Simulation summary

tetragonal RhLaGe₃ (100) in #107 (4.4 Å thin film) was studied in r2SCAN+rVV10, where its work function equals 4.29 eV.
The (11-20) surface of Ti2C in R-3m (7.7 Å film) was studied in PW91, where its work function equals 3.14 eV.
Within r2SCAN meta-GGA, a neutral Ge vacancy (4-fold site) in Ge3Si3N8 in R-3m (28-atom cell) is found to have a largest spin moment on one atom of 0.274 μB.
Within DFT (PBEsol), orthorhombic Zn₄Se₃Te in #38 is found to have a bulk modulus of 61 GPa.
orthorhombic NiCo₂Si₆ (001) in #71 (11.2 Å thin film) was studied in DFT-LDA, where its work function equals 5.16 eV.
A substitutional phosphorus impurity at the oxygen site (P_O) (site 1 of 4) in orthorhombic Sn₃GeO₈ in #47 (site fraction 1/16) was studied in r2SCAN meta-GGA, where its substitution energy equals 6.31 eV.
A neutral germanium vacancy (V_Ge) (site 6 of 8) in monoclinic SnSi₃Ge₄ in #8 (48-atom supercell) was studied in WC (remark: doubtful: the moment doesn't fit the electron count, so bands are partly filled on this k-mesh), where its net spin moment of the cell equals 0.976 μB and its largest spin moment on one atom equals 0.052 μB.
A substitutional magnesium impurity at the gallium site (Mg_Ga) (site 1 of 2) in orthorhombic AlGa₂Sb₃ in #20 (doped with 25% magnesium) was studied in PBEsol+D3(BJ), where its computed widest gap near the Fermi level equals 0.381 eV and its computed gap between filled and empty levels equals 0.000 eV.
Within PET-MAD-S 1.6 (machine-learned potential), trigonal MoSi₃C₄ in #156 is found to have a shear modulus (Hill average) of 125.3 GPa, a Young's modulus (Hill average) of 313.3 GPa, an elastic constant C11 of 396.0 GPa, an elastic constant C12 of 111.5 GPa, an elastic constant C13 of 104.2 GPa and an elastic constant C33 of 449.5 GPa.
monoclinic Al₄Cu₃ (100) in #12 (8.8 Å thin film) was studied in r2SCAN meta-GGA (remark: doubtful), where its density of states within about 0.2 eV of the Fermi level equals 0.368 states/eV per atom.
tetragonal Sc₂BC₂ (110) in #139 (9.4 Å thin film) was studied in DFT (PBE), where its mean distance to the nearest neighbour equals 1.775 Å, its distance between the film's outermost nuclei equals 7.177 Å and its shortest distance between two atoms equals 1.479 Å.
A 2D sheet of tetragonal SnPbO₂ in #99 (number of layers: 4) was studied in DFT-LDA, where its cleavage energy equals 0.75 J/m².